First-principles data

crystal  system  theory  remark  infrared band strength per cell for out-of-plane polarisation [km/mol]
(101) surface of α-cristobalite SiO<sub>2</sub> with 4.9 Q³ silanols/nm²  band of the O-H stretch of hydrogen-bonded OH bonded to Hf and Si (one mode per cell) at the reacting site before the step O-HfCl3* + iPrOH → O-HfCl2(OiPr)* + HCl (earlier: HfCl4 binds at O-H and loses Cl as HCl), cell area 1.6 nm²  r2SCAN+rVV10  not checked against measurements  0.4